DFT results

compound & space group & system & functional & remark & result \\
\hline
amorphous-phase InGaZnO$_4$ & - & O atom (bonded to 1 In, 1 Ga and 1 Zn; 2.47 Å from the defect) at interstitial H (charge -1; as a hydroxyl; nearest metals Zn at 2.4 Å, Zn at 2.5 Å, In at 2.6 Å, Zn at 3.0 Å and Ga at 3.4 Å) & LAK on r2SCAN geometries & such values missed their lab check; a learned potential made the glass; metals trap two of the electrons, and in HSE06 such forms are almost never as stable as charge +1 & oxygen-17 quadrupolar coupling C_Q 4.30 MHz \\
hafnium zirconate & Pc, monoclinic & Hf vacancy, atomically ordered alloy, global-minimum geometry for each charge state q & HSE06 & not checked against measurements & shift of the defect formation energy on -1.5% hydrostatic volume change, q = -2, Fermi level pinned at the valence band maximum 103 meV; shift of the defect formation energy on +1.5% hydrostatic volume change, q = -2, Fermi level pinned at the valence band maximum -115 meV; formation energy at -2% (001) biaxial strain relative to the unstrained crystal, charge state -2, Fermi level at the valence band maximum -143 meV; formation energy at +2% (001) biaxial strain relative to the unstrained crystal, charge state -2, Fermi level at the valence band maximum -28 meV; ΔE^f (q = -2, E$_F$ = E$_v$, σ ∥ [100], ε = -1%) -93 meV; ΔE^f (q = -2, E$_F$ = E$_v$, σ ∥ [100], ε = +1%) 77 meV \\